{"compound": "CuF6HgNi", "space_group": "P42nm, no. 102", "method": "r2SCAN+U", "net magnetic moment μ [μB/atom]": 0.11}
{"compound": "Br6Fr2MoNa", "space_group": "Fm-3m, no. 225", "method": "r2SCAN+U+rVV10", "net magnetic moment μ [μB/atom]": 0.00}
{"compound": "Li4MnF7", "space_group": "P-1", "method": "r2SCAN+U", "net magnetic moment μ [μB/atom]": 0.00}
{"compound": "B14CrMg", "space_group": "Imma, no. 74", "method": "DFT-r2SCAN", "net magnetic moment μ [μB/atom]": 0.00}
{"compound": "Ba2SrFe2O6", "space_group": "I4/mmm", "method": "r2SCAN+U", "net magnetic moment μ [μB/atom]": 0.00}
{"compound": "F2MgO2", "space_group": "C2/m, no. 12", "method": "r2SCAN+rVV10", "net magnetic moment μ [μB/atom]": 0.00}
{"compound": "V12MoSn3", "space_group": "Pmmm", "method": "DFT-r2SCAN", "net magnetic moment μ [μB/atom]": 0.00}
{"compound": "Sr3AlTi2O9", "space_group": "P-3m1", "method": "DFT-r2SCAN", "net magnetic moment μ [μB/atom]": 0.06}
{"compound": "F6MnSnTl2", "space_group": "R-3, no. 148", "method": "r2SCAN+U", "net magnetic moment μ [μB/atom]": 0.00}
{"compound": "Cu2NiPt8", "space_group": "C2/m, no. 12", "method": "DFT-r2SCAN", "net magnetic moment μ [μB/atom]": 0.17}
{"compound": "Mg30MnO32Y", "space_group": "P4/mmm, no. 123", "method": "r2SCAN+U", "net magnetic moment μ [μB/atom]": 0.07}
{"compound": "Al2Fe7Y3", "space_group": "R-3m, no. 166", "method": "DFT-r2SCAN", "net magnetic moment μ [μB/atom]": 1.11}
{"compound": "B2GdNa3O6", "space_group": "P21/c, no. 14", "method": "DFT-r2SCAN", "net magnetic moment μ [μB/atom]": 0.58}
{"compound": "Na2MnV2Se6", "space_group": "C2/m", "method": "DFT-r2SCAN", "net magnetic moment μ [μB/atom]": 0.64}
{"compound": "CrSi2Ti2", "space_group": "P4/mbm, no. 127", "method": "DFT-r2SCAN", "net magnetic moment μ [μB/atom]": 0.11}
{"compound": "CuSb2Xe4F20", "space_group": "I-4", "method": "r2SCAN+rVV10", "net magnetic moment μ [μB/atom]": 0.04}